Hg3Zn5S7Se in P3m1, #156 | BEEF-vdW | electron effective mass 0.10 electron masses
Cd3Zn3S2Se4 in Pm, +1.6% biaxial strain in the (001) plane, other dimensions held | PBEsol | electron effective mass 0.08 electron masses
CO2 (carbon dioxide) in P4_2/mnm, #136, at 1.5 GPa | rVV10 | electron effective mass 0.74 electron masses
Cd2Mg6S5Te3 in P3m1, #156, +1% biaxial strain in (0001), no Poisson relaxation | r2SCAN+rVV10 | electron effective mass 0.28 electron masses
C17H22B10 in P-1, #2, at 6 GPa | rVV10 (remark: doubtful: the cell isn't fully relaxed) | electron effective mass 2.52 electron masses
Sc2GeTe4 in Fd-3m, #227 | GAM | electron effective mass 0.46 electron masses
CaS2C2O6Br6 in R-3 | rev-vdW-DF2 | electron effective mass 1.14 electron masses
C18H12F4 in P-1, #2, +1% axial strain in the [010] direction | rVV10 (remark: doubtful: the cell isn't fully relaxed) | electron effective mass 1.79 electron masses